Computed values

Compound  Case  Theory  Remark  Result
amorphous form of InGaZnO₄  13 O atoms (those within 4 Å of the defect) at an O vacancy holding one H (charge -1; as H on metal; the missing O was bonded to 2 Ga and 2 Zn; nearest metals Zn at 2.0 Å, Ga at 2.0 Å, Zn at 2.0 Å, Ga at 2.4 Å and Zn at 3.3 Å)  r2SCAN  not checked against measurements; a learned potential made the glass; metals trap two of the electrons, and in HSE06 such forms are almost never as stable as charge +1; without the cell's charged background, about 0.2 eV higher per unit of positive charge  average defect-induced change in the initial-state O 1s binding energy of the same atoms -0.20 eV
a-SiO₂ with 4.1 surface OH sites per nm²  band of the symmetric Si-C stretch of CH3 bonded to Si (mixed with the motion of the slab's own bonds; one mode per cell) at the reacting site before the step O-H* + O-SiMe2(NMe2)* → (O)2SiMe2* + HNMe2 (earlier: SiMe2(NMe2)2 binds at O-H and loses NMe2 as HNMe2), lateral cell size 1.5 nm²  r2SCAN+rVV10  one small patch, and a learned potential made the glass  ⟨d⟩ of the stretching bonds 1.852 Å; Cartesian interatomic force constant along the bond 15.7 eV/Å²